Calculated properties

rVV10 gives triclinic C8H7BrSe2 (space group P-1) a ΔEf of 0.02 eV atom⁻¹. PET-OMat-S (machine-learned potential) gives NiGeO3 (space group R32) (R32 order with 75% unlike pairs) an energy measured from that of the R-3 ordering with an unlike-pair fraction of 25% of 45.09 meV per atom. DFT-PBEsol predicts that orthorhombic NbGe (space group Immm) (+1.5% uniaxial strain along [100], other dimensions held) has a near-Fermi-level density of states (DOS, window half-width ≈ 0.2 eV) of 0.304 states/eV per atom, an average Fermi velocity of 3.217 10⁵ m/s, a strain energy of 1.843 meV per atom and an applied uniaxial stress (σ > 0 for tension) of 2.634 GPa. DFT-PBEsol gives orthorhombic Ca3AlN3 (space group Cmcm) a mean atomic volume of 15.5 A^3/atom. LAK predicts that trigonal Ta2CuCS2 (space group P3m1) has a ΔEf of -0.81 eV atom⁻¹. DFT-PBEsol predicts that rhombohedral CaLa2MnO6 (space group R-3) has a Hill-averaged shear modulus GH of 48.72 GPa, a Hill-averaged Young's modulus of 130.5 GPa, a second-order elastic constant C11 of 235.2 GPa, a second-order elastic constant C12 of 96.25 GPa, a second-order elastic constant C13 of 81.59 GPa and a second-order elastic constant C33 of 227.9 GPa. PET-OMat-S (machine-learned potential) predicts that hexagonal Hf3Zr3AgSb2 (space group P-62m) has a K0 of 114 GPa. MS1 predicts that tetragonal Zr2Sn2FeCo (space group P4212) has a near-Fermi-level density of states (DOS, window half-width ≈ 0.4 eV) of 0.649 states/eV per atom, an electron spin polarization in an energy window around EF of -12.96 % and a largest local spin magnetic moment μ_spin of 1.996 μB.